Computed values

- ordered Zn0.5Hg0.5I2 (P-4m2, No. 115), uniaxial strain ∥ [100]: -2.4%: HSE06@PBE calculated band gap 2.46 eV